Calculated properties

crystal; space group; theory; result
Ca4Al4Si4H3; #156; DFT-PBEsol; "Allen–Dynes logarithmic average frequency 11.9 meV; London magnetic penetration depth of the defect-free crystal 144 nm; ξ_clean 558 nm; electron–phonon coupling constant times mean square phonon energy 215 meV²"
LiTi3P4; R-3m; DFT-PBEsol; "Allen–Dynes logarithmic average frequency 24.5 meV; London magnetic penetration depth of the defect-free crystal 91 nm; ξ_clean 137 nm; superconducting gap anisotropy on the Fermi surface 73 %; electron–phonon coupling constant times mean square phonon energy 437 meV²"
thorium disilicide; #191; DFT-PBEsol; "Allen–Dynes logarithmic average frequency 20.5 meV; London magnetic penetration depth of the defect-free crystal 43 nm; ξ_clean 3427 nm; electron–phonon coupling constant times mean square phonon energy 334 meV²"
LaPtSi; #109; DFT-PBEsol; "Allen–Dynes logarithmic average frequency 12.1 meV; London magnetic penetration depth of the defect-free crystal 93 nm; ξ_clean 42 nm; superconducting gap anisotropy on the Fermi surface 56 %"